Q: What does r²SCAN+rVV10 give for MgAl$_{2}$Se$_{4}$(0001) [R$\bar{3}$m]/NbO$_{2}$(101) [I4$_{1}$/a]?
A: The work of separation is 0.299 J/m², the shortest distance across is 2.90 Å and the interface dipole is -0.433 eV.

Task: estimate the r²SCAN+rVV10 with HSE06 band edges result for MoS2 on MoTeS.
Answer: electron barrier from the lower sheet into the upper 0.572 eV